{"formula": "Ti₂Mo₂C₃", "sg": "No. 166", "case": "fixed Zr₂Mo₂C₃ cell", "xc": "PBEsol", "density of states within about 0.2 eV of the Fermi energy [states/eV per atom]": 0.545}
{"formula": "SiSb3", "sg": "R-3m", "xc": "SCAN+rVV10", "density of states within about 0.2 eV of the Fermi energy [states/eV per atom]": 0.388}
{"formula": "cubic trivanadium silicide", "case": "+1.5% axial strain in the [111] direction", "xc": "PBEsol", "density of states within about 0.2 eV of the Fermi energy [states/eV per atom]": 1.480, "energy relative to the unstrained structure [meV per atom]": 1.513, "uniaxial stress σ (positive in tension) [GPa]": 2.761}
{"formula": "MnP-type palladium monogermanide", "case": "2.5 GPa", "xc": "optPBE-vdW", "density of states within about 0.2 eV of the Fermi energy [states/eV per atom]": 0.262}
{"formula": "Hf₄C₂AsSe", "sg": "No. 187", "case": "ε_biax = -2.25% in the (0001) plane", "xc": "WC", "density of states within about 0.2 eV of the Fermi energy [states/eV per atom]": 0.290}
{"formula": "Pb₂ZnSnTe₄", "sg": "No. 10", "xc": "N12", "density of states within about 0.2 eV of the Fermi energy [states/eV per atom]": 0.154}
{"formula": "Nb₅Te₄", "sg": "No. 87", "case": "ε_biax = +0.5% in the (001) plane", "xc": "SOGGA11", "density of states within about 0.2 eV of the Fermi energy [states/eV per atom]": 0.616}
{"formula": "Nb₂MoRu₄Ag", "sg": "No. 123", "case": "ε_biax = -2% in the (001) plane", "xc": "PBEsol", "density of states within about 0.2 eV of the Fermi energy [states/eV per atom]": 0.870, "energy relative to the unstrained structure [meV per atom]": 4.064, "average in-plane normal stress (+ tensile, − compressive) [GPa]": -1.643}